DFT results

| Compound | Space group | System | Functional | Lowest optical phonon at the zone centre (negative if imaginary) [cm⁻¹] |
|---|---|---|---|---|
| orthorhombic BeCd$_{4}$Se$_{3}$Te$_{2}$ | Imm2 | at a pressure of 3 GPa | DFT-HSE06 | 24.50 |
| tetragonal Zr$_{2}$ZnGe | P4/mmm | - | MACE-MPA-0 (machine-learned potential) | 93.15 |